DFT results

Task: estimate the r2SCAN meta-GGA result for monoclinic La4NiGa (P2_1/m, no. 11).
Answer: La 5d PDOS per atom integrated over occupied states 2.2, band center ε_5d − EF of occupied La states -1.35 eV, La 4f PDOS per atom integrated over occupied states 0.1, band center ε_4f − EF of occupied La states -1.12 eV, Ni 3d PDOS per atom integrated over occupied states 8.8 and band center ε_3d − EF of occupied Ni states -2.20 eV

Task: estimate the r²SCAN+rVV10 result for triclinic C12H16N2O5S (P-1, no. 2).
Answer: N 2p PDOS per atom integrated over occupied states 4.0, normalized first moment of the occupied N 2p projected density of states about the VBM -4.52 eV, S 3p PDOS per atom integrated over occupied states 1.6 and normalized first moment of the occupied S 3p projected density of states about the VBM -6.94 eV

Q: What does r2SCAN meta-GGA give for orthorhombic Ba3Pt4Ge4 (Immm, no. 71)?
A: The Ba 5p PDOS per atom integrated over occupied states is 6.0, the band center ε_5p − EF of occupied Ba states is -13.41 eV, the Pt 5d PDOS per atom integrated over occupied states is 9.2, the band center ε_5d − EF of occupied Pt states is -3.30 eV, the Ge 4s PDOS per atom integrated over occupied states is 1.6 and the band center ε_4s − EF of occupied Ge states is -8.71 eV.

Task: estimate the r²SCAN+rVV10 result for monoclinic MnVS4 (C2/m, no. 12).
Answer: Mn 3d PDOS per atom integrated over occupied states 5.3, band center ε_3d − EF of occupied Mn states -3.59 eV, V 3d PDOS per atom integrated over occupied states 3.7, band center ε_3d − EF of occupied V states -2.59 eV, S 3p PDOS per atom integrated over occupied states 4.5 and band center ε_3p − EF of occupied S states -3.25 eV